First-principles data

CuLaO4Sr in I4mm, No. 107 by r²SCAN -> volume 13.1 Å³/atom
K3Cu3FeF12 in R-3 by a test of r2SCAN's magnetic order (no splitting calculated) -> mean altermagnetic splitting in HSE06 0.000 eV